Ce6HoO12 (R-3, No. 148), (14-50) face
functional: r2SCAN meta-GGA
vacuum work function: 2.6 eV

IrCu2Ga7 (P4/mnc), (103) surface
functional: r2SCAN meta-GGA
vacuum work function: 4.5 eV

BiIn3Te2 (I4/mmm, No. 139), (110) face
functional: r2SCAN+rVV10
vacuum work function: 4.3 eV

HfZrC (C2/m, No. 12), (31-1) face
functional: r2SCAN meta-GGA
vacuum work function: 3.6 eV

ErCoC (P42/mmc), (001) surface
functional: r2SCAN meta-GGA
vacuum work function: 4.7 eV

HfBi (Cmcm, No. 63), (010) face
functional: r2SCAN+rVV10
vacuum work function: 4.3 eV

Zr2RhCu (P21/m, No. 11), (11-2) face
functional: r2SCAN+rVV10
vacuum work function: 4.0 eV

YSc3Ni4 (R-3m, No. 166), (01-15) face, no spin
functional: r2SCAN meta-GGA
vacuum work function: 3.3 eV